First-principles data

With r2SCAN+DMFT at 600 K with a fixed double counting, paramagnetic, with an assumed rate for phonons, we obtain for Fe9Sc2Ho (No. 166) a resistivity at 600 K by DMFT of 105 μΩ cm.
Calculations on a (1 1 2)-oriented surface of Zn2Pt2Ir2WTi (No. 115) with r2SCAN yield a work function of 4.89 eV.
With r2SCAN, we obtain for the (111) surface of ScNiC2 (P4/nmm) (no spin) a work function of 3.76 eV.
Calculations on TiGa3 (I4/mmm) with r2SCAN yield a root-mean-square Fermi velocity of 6.37 10⁵ m/s, a plasma frequency along a of 4.74 eV, a plasma frequency along b of 4.74 eV and a plasma frequency along c of 3.14 eV.
Calculations on a (1 0 0)-oriented surface of ZnNiMg2GeSi (No. 25) (nonmagnetic calculation) with r2SCAN yield a work function of 3.84 eV.
Calculations on FeSrBa4Sb2O12 (No. 139) with r2SCAN+U yield a formation energy of -2.49 eV/atom.
With r2SCAN, we obtain for Li2Ba3ZrP4O16 (No. 147) a density of 3.99 g/cm³, an energy above competing phases of 13 meV/atom and a cohesive energy of 5.83 eV/atom.
Calculations on AlCoZnO4 (No. 74) with r2SCAN yield a volume of 9.4 Å³/atom.